r²SCAN+rVV10 predicts that Pb3O2F2 [Immm, #71] has a mass density of 8.81 g/cm3 and a cohesion energy of 4.09 eV per atom.
r²SCAN+rVV10 gives ordered Ba0.5Sr0.5Cu2Ga [R-3m, #166] a mass density of 6.05 g/cm3, a decomposition energy ΔEd (compound minus competing phases) of 5 meV per atom, a cohesion energy of 3.60 eV per atom and a total density of states (TDOS) at EF of 0.41 per eV per atom.
DFT (PBEsol) gives Lu3ZnC [Pm-3m] a mass density of 9.80 g/cm3 and a total density of states (TDOS) at EF of 0.77 per eV per atom.
r2SCAN meta-GGA predicts that CsKPdC2 [P3m1] has a mass density of 3.71 g/cm3, a decomposition energy ΔEd (compound minus competing phases) of 27 meV per atom and a cohesion energy of 4.20 eV per atom.